DFT results

monoclinic Sc₄SeSiTe₂ (P2/m, no. 10)
functional: r²SCAN
free-carrier plasma frequency: 3.32 eV
RMS Fermi velocity: 4.52 ×10⁵ m/s
ρ·λ: 21.1 ×10⁻¹⁶ Ω m²
lowest Drude plasma frequency: 2.47 eV
maximum plasma energy ħω_p: 3.68 eV
ρλ product along the best axis: 17.1 ×10⁻¹⁶ Ω m²